Simulation summary

low-density non-crystalline InGaZnO4 (mass density 4.75 g/cm³), O atom (bonded to 2 In and 1 Ga; 2.79 Å from the defect) at an O vacancy (charge +2; the missing O was bonded to 1 In, 1 Ga and 1 Zn; nearest metals Ga at 2.1 Å, In at 2.5 Å, Zn at 2.5 Å, In at 3.3 Å and Ga at 3.4 Å) by LAK on r2SCAN geometries (remark: such values missed their lab check; a learned potential made the glass) => quadrupole coupling C_Q of ¹⁷O 4.90 MHz
gaseous TiF by PBE0-D3(BJ) => energy of the broken-symmetry doublet relative to the quartet 46.9 kJ/mol
bare Ru(0001), Ru atom (bonded to 7 C, and to 3 Ru of the surface) of intact adsorbed tricarbonyl(2,3-dimethylbutadiene)ruthenium, coverage 0.99 per nm² by PBEsol ΔSCF on r2SCAN+rVV10 geometries (remark: not checked against measurements; at best metastable, as a reacted form is lower; less sure for a transition metal in a compound) => core-level Ru 3d5/2 binding-energy shift (relative to Ru bonded to 7 C in gaseous Ru(dmbd)(CO)3, after adding the adsorbate-free surface's work function) -1.54 eV
(2×1)-reconstructed silicon (100) surface with one chlorine atom bonded to each dimer atom, one impact of a neutral 15 eV Ar atom, incident along the normal, aimed at a point 0.1 Å from the highest atom, which is Cl, on a line that passes 0.10 Å from Cl 1.9 Å above the top and 0.67 Å from Si at the top, slab at 0 K, depths below the host's highest atom, negative above it by r2SCAN molecular dynamics (remark: one trajectory, not a mean) => kinetic energy of the slab (at 103.6 fs) 4.65 eV, kinetic energy of the slab (at 145.6 fs) 4.26 eV, kinetic energy of the slab (at 187.6 fs) 5.80 eV, kinetic energy of the slab (at 355.6 fs) 6.46 eV